DFT results

Within TM, Pt3TeSe2S3 in Cm, monoclinic (remark: doubtful: it includes the strain energy of another functional's geometry) is found to have a Pt3TeS5–Pt3TeSe5 mixing energy (Cm endmembers as reference) of -0.785 meV atom⁻¹.

Pt3TeSe4S in Cm, monoclinic was studied in HSE06+D3(BJ) (remark: doubtful: it includes the strain energy of another functional's geometry), where its Pt3TeS5–Pt3TeSe5 mixing energy (Cm endmembers as reference) equals 6.788 meV atom⁻¹.